Computed values

We ran r²SCAN on a ScPd4As2(001) slab (space group No. 136) (6.0-Å-thick slab) and found that its average nearest-neighbor distance is 2.514 Å, its z_max − z_min of the slab's atomic positions is 4.119 Å and its smallest interatomic separation is 2.461 Å.
We ran r²SCAN on the (100) surface of HfNiSi2 (space group P4/nmm) (3.7 Å film) and found that its average nearest-neighbor distance is 2.304 Å, its z_max − z_min of the slab's atomic positions is 2.721 Å and its smallest interatomic separation is 2.171 Å.
When a MgSc5Ni4(110) slab (space group No. 123) (8.9-Å-thick slab) is calculated with r²SCAN, the average nearest-neighbor distance is 2.613 Å, the z_max − z_min of the slab's atomic positions is 6.857 Å and the smallest interatomic separation is 2.473 Å.
When a (001) film of YPt4Ge (around 14 Å in thickness, indices relative to the ordered structure's axes, outermost Y exchanged for Lu) is calculated with GGA-PBEsol, the average nearest-neighbor distance is 2.577 Å, the thickness excluding van der Waals radii is 11.42 Å and the nearest-neighbor distance between a substituted site and the rest of the film is 2.744 Å.
We ran HSE06+D3 on a sheet of Hf2TiSe6 (space group P-31m) (2 layers) and found that its average nearest-neighbor distance is 2.586 Å, its thickness excluding van der Waals radii is 9.409 Å and its average spacing between adjacent layers is 6.324 Å.
When a Ti3MoN2(100) slab (space group No. 12) (4.2-Å-thick slab) is calculated with r²SCAN, the average nearest-neighbor distance is 2.085 Å, the z_max − z_min of the slab's atomic positions is 2.485 Å and the smallest interatomic separation is 2.032 Å.
We ran r²SCAN on the (100) surface of SnPtO4 (space group Cmmm) (9.8 Å film) and found that its average nearest-neighbor distance is 1.994 Å and its z_max − z_min of the slab's atomic positions is 9.144 Å.
When a Ti2Pt3Zn(100) slab (space group No. 12) (12.3-Å-thick slab) is calculated with r²SCAN, the average nearest-neighbor distance is 2.612 Å, the z_max − z_min of the slab's atomic positions is 10.86 Å and the smallest interatomic separation is 2.486 Å.